{"formula": "V2MoO8", "case": "sheet", "xc": "r2SCAN+D3(BJ)", "formation energy [eV per atom]": -2.20}